Calculated properties

compound & symmetry & system & observed & method & remark & result \\
\hline
Sc2FeAl4Sn2 & I4/mmm & - & - & DFT-HSE06 & - & C$_{33}$ 179.9 GPa; C$_{44}$ 27.79 GPa; Voigt-Reuss-Hill Poisson ratio ν$_{VRH}$ 0.281; longitudinal wave velocity of the polycrystalline aggregate 5.636 km s⁻¹; transverse acoustic velocity v$_T$ in polycrystalline form 3.110 km s⁻¹; Debye temperature derived from elastic moduli 388.6 K \\
HfSn$_2$S$_6$ & P-31m & - & - & r²SCAN+D3(BJ) & - & C$_{33}$ 29.74 GPa; C$_{44}$ 8.11 GPa; Voigt-Reuss-Hill Poisson ratio ν$_{VRH}$ 0.252 \\
Mn4AgC2As & P-6m2 & - & - & DFT-PBEsol & - & C$_{33}$ 274.4 GPa; C$_{44}$ 68.49 GPa; largest on-site spin moment 2.093 μB; Voigt-Reuss-Hill Poisson ratio ν$_{VRH}$ 0.308; longitudinal wave velocity of the polycrystalline aggregate 5.955 km s⁻¹; transverse acoustic velocity v$_T$ in polycrystalline form 3.135 km s⁻¹ \\
COSe & R3m & with the lattice vectors of COS & - & rVV10 & - & C$_{33}$ 75.85 GPa; C$_{44}$ 4.48 GPa; Voigt-Reuss-Hill Poisson ratio ν$_{VRH}$ 0.299 \\
Ta$_3$CrW$_2$C$_3$ & P3m1 & with the lattice vectors of Ta$_3$NbW$_2$C$_3$ & - & DFT-PBEsol & - & C$_{33}$ 386.6 GPa; C$_{44}$ 106.2 GPa; Voigt-Reuss-Hill Poisson ratio ν$_{VRH}$ 0.253; longitudinal wave velocity of the polycrystalline aggregate 5.290 km s⁻¹; transverse acoustic velocity v$_T$ in polycrystalline form 3.042 km s⁻¹; Debye temperature derived from elastic moduli 425.8 K \\
TaPt$_6$Ge & P4/mmm & - & - & DFT-PBEsol & - & C$_{33}$ 332.8 GPa; C$_{44}$ 63.58 GPa; Voigt-Reuss-Hill Poisson ratio ν$_{VRH}$ 0.369; longitudinal wave velocity of the polycrystalline aggregate 4.225 km s⁻¹; transverse acoustic velocity v$_T$ in polycrystalline form 1.925 km s⁻¹; Debye temperature derived from elastic moduli 260.3 K \\
LaAu5 & P6/mmm & on the lattice of PuAu5 & - & DFT-PBEsol & - & C$_{33}$ 219.1 GPa; C$_{44}$ 28.78 GPa; Voigt-Reuss-Hill Poisson ratio ν$_{VRH}$ 0.380; longitudinal wave velocity of the polycrystalline aggregate 3.561 km s⁻¹; transverse acoustic velocity v$_T$ in polycrystalline form 1.569 km s⁻¹; Debye temperature derived from elastic moduli 194.0 K \\
Ga2Al4As5P & P3m1 & - & - & DFT-r2SCAN & - & C$_{33}$ 166.3 GPa; C$_{44}$ 37.62 GPa; Voigt-Reuss-Hill Poisson ratio ν$_{VRH}$ 0.252; empirical Vickers hardness estimate 6.954 GPa; longitudinal wave velocity of the polycrystalline aggregate 5.871 km s⁻¹; transverse acoustic velocity v$_T$ in polycrystalline form 3.381 km s⁻¹ \\
Sc$_2$NiAl$_3$ & R-3m & - & - & DFT-PBEsol & - & C$_{33}$ 214.1 GPa; C$_{44}$ 68.41 GPa; Voigt-Reuss-Hill Poisson ratio ν$_{VRH}$ 0.224; longitudinal wave velocity of the polycrystalline aggregate 7.218 km s⁻¹; transverse acoustic velocity v$_T$ in polycrystalline form 4.303 km s⁻¹; Debye temperature derived from elastic moduli 558.4 K \\
MnSn$_2$ & I4/mmm & - & MnSn2 (I4/mcm): ordered moment 2.33 μB (for Mn) & DFT-r2SCAN & not the ground state & C$_{33}$ 42.71 GPa; C$_{44}$ -68.81 GPa; largest on-site spin moment 4.082 μB \\
ordered Sr$_2$Zn$_{0.5}$Cd$_{0.5}$Sn$_2$OS$_6$ & P-4 & with the lattice vectors of Sr$_4$ZnCdGe$_4$O$_2$S$_{12}$ & - & DFT-r2SCAN & - & C$_{33}$ 105.4 GPa; C$_{44}$ 15.75 GPa; Voigt-Reuss-Hill Poisson ratio ν$_{VRH}$ 0.350; longitudinal wave velocity of the polycrystalline aggregate 4.622 km s⁻¹; transverse acoustic velocity v$_T$ in polycrystalline form 2.219 km s⁻¹; Debye temperature derived from elastic moduli 258.7 K \\
Ta$_4$Nb$_3$ & P6/mmm & - & - & DFT-HSE06 & - & C$_{33}$ 326.2 GPa; C$_{44}$ 45.25 GPa; Voigt-Reuss-Hill Poisson ratio ν$_{VRH}$ 0.374; longitudinal wave velocity of the polycrystalline aggregate 4.561 km s⁻¹; transverse acoustic velocity v$_T$ in polycrystalline form 2.045 km s⁻¹; Debye temperature derived from elastic moduli 260.3 K \\